DFT results

With ωB97M-V//r²SCAN+rVV10, we obtain for the reaction Ru(tmm)(CO)3 → Ru(tmm)(CO)2* + CO (Ru(tmm)(CO)3 = tricarbonyl(trimethylenemethane)ruthenium) at a full inhibitor layer of bis(dimethylamino)dimethylsilane (bound by SiMe2(NMe2)2 + H* → SiC4H12N* + C2H7N; 2.3 per nm²) on hydroxylated m-ZrO<sub>2</sub>(-111) surface (4.5 bridging OH/nm²) (slab cell with a surface area of 1.33 nm²) (remark: not checked against measurements; from a constrained structure, not a true saddle; the reference layer relaxed to a lower form) a transition-state energy (relative to the separated reactants) of 5.57 eV, an activation barrier (from the adsorbed state) of 5.99 eV and a shift of the transition-state energy by the inhibitor (inhibited less uninhibited surface, each at its best site) of 4.88 eV.
With HSE06 on r²SCAN+rVV10 geometries, we obtain for Ce:HfO<sub>2</sub>, tetragonal P42/nmc, 12.5% cation-site substitution, dopants ordered into adjacent cation planes in turn perpendicular to the polar-phase b axis (fully relaxed Hf<sub>28</sub>Ce<sub>4</sub>O<sub>64</sub> supercell) (remark: not checked against measurements) a highest filled level relative to the polar Pca21 phase's (aligned at the anions) of -0.18 eV and a lowest empty level relative to the polar Pca21 phase's (aligned at the anions) of 0.00 eV.
Calculations on the NbO + Br channel of gas-phase NbOBr dissociation with r²SCAN-D4//ωB97X-D3(BJ) (remark: not checked against measurements) yield a bond dissociation energy at 0 K of 3.92 eV.
With r²SCAN ΔSCF, we obtain for an In atom (with a share of the trapped electrons; neighbours O at 2.15, 2.16, 2.16, 2.33 and 2.37 Å; nearest metal Zn at 2.76 Å; 2.1 Å from the defect) at an O vacancy (charge 0; the missing O was bonded to 2 In and 2 Zn; nearest metals Zn at 1.7 Å, In at 1.8 Å, In at 2.1 Å, Zn at 2.9 Å and Zn at 3.5 Å) in amorphous In-Zn-O with In:Zn = 1:2 (remark: not checked against measurements; a learned potential made the glass; it may ionize in a larger cell) a core-level In 3d binding-energy shift (relative to its element's mean in the defect-free film) of -0.22 eV.
With PBEsol + dilute-defect thermodynamics, we obtain for Pt<sub>2</sub>Al<sub>3</sub> in P-3m1, no. 164 (Al-rich by 0.2 at.%) (remark: the same calculation in r2SCAN missed its lab check on diffusion in compounds; a lower path may exist) an effective activation energy at 300 °C of diffusion by the Al antisite-vacancy pair, formation plus migration (in the basal plane) of 2.61 eV and an effective activation energy at 300 °C of diffusion by the divacancy, formation plus migration (in the basal plane) of 4.08 eV.
With r2SCAN meta-GGA, we obtain for an O atom (bonded to 1 In, 1 Ga and 1 Zn at 1.80 to 2.11 Å) in InGaZnO<sub>4</sub> (amorphous, low density, 4.75 g/cm³) (non-defective cell, melt-quench realization 8) (remark: such values missed their lab check; a learned potential made the glass) a quadrupole coupling C_Q of ¹⁷O of 4.03 MHz and a field-gradient asymmetry η of 0.13.
With ωB97M-V//ωB97X-D3(BJ), we obtain for the gas-phase dissociation Zn(OH)(Me-amd) → Zn(OH) + Me-amd (Me-amd: N,N'-dimethylacetamidinato) (remark: not checked against measurements) a bond dissociation energy at 0 K of 3.64 eV.
Calculations on gaseous InMe2(OMe) with PBE0-D3(BJ) yield a In-C distance (centre to ligand) of 2.136 Å, a In-O distance (centre to ligand) of 2.006 Å, an intrinsic atomic orbital charge on the central In of 1.11 e and a Bader charge on the central In of 1.39 e.